First-principles data

rhombohedral ScGa3Al3Sb7 in R3m | DFT-r2SCAN | volume 30.1 Å³ per atom
hexagonal Ti3ZrBi2P2 in P-6m2 | DFT-PBEsol | volume 19.0 Å³ per atom
L21 TaCo2Al, -0.5% isotropic strain within the (001) plane | DFT-PBEsol | volume 12.8 Å³ per atom
tetragonal CaFeIrGe2 in I-4m2, +1.5% isotropic strain within the (100) plane | DFT-PBEsol | volume 17.2 Å³ per atom
tetragonal NbIrNiAl in P42/mmc | DFT-PBEsol | volume 14.1 Å³ per atom
Au4Si in I4/m | DFT-r2SCAN | volume 17.3 Å³ per atom
hexagonal WTiS2Se2 in P-6m2, -1.2% isotropic strain within the (0001) plane | rev-vdW-DF2 | volume 19.3 Å³ per atom
CdAsP in C2, at 1 GPa | DFT-PBEsol | volume 20.2 Å³ per atom
trigonal ordered Si0.5Sn0.5 in P3m1, -2.25% isotropic strain within the (0001) plane | GFN1-xTB (tight binding) | volume 26.8 Å³ per atom
orthorhombic Ti6MnCo in Pmmm | PET-MAD-S 1.6 (machine-learned potential) | volume 15.1 Å³ per atom
tetragonal Au2NiSn in P4/mmm | optB86b-vdW | volume 16.9 Å³ per atom
GaAlN2 in Cm, -2.4% biaxial strain in the (001) plane | PET-MAD-S 1.6 (machine-learned potential) | volume 10.6 Å³ per atom
monoclinic BaSr2O3 in C2/c | DFT-PBEsol | volume 18.1 Å³ per atom
monoclinic Ca2IrInO6 in C2/m | MACE-MPA-0 (machine-learned potential) | volume 12.8 Å³ per atom
VWO2 in R-3m | DFT-PBEsol | volume 10.5 Å³ per atom
monoclinic Sc6Si2BC in C2/m | DFT-r2SCAN | volume 18.1 Å³ per atom